gaseous CH3Br, name: bromomethane
functional: binary-encounter-Bethe (BEB) theory on G0W0 levels//ωB97X-D3(BJ)
remark: not checked against measurements
kiz (Maxwellian, Te = 2 eV): 2.2e-16 m³/s
kiz (Maxwellian, Te = 3 eV): 1.8e-15 m³/s
kiz (Maxwellian, Te = 5 eV): 1.2e-14 m³/s
kiz (Maxwellian, Te = 10 eV): 5.7e-14 m³/s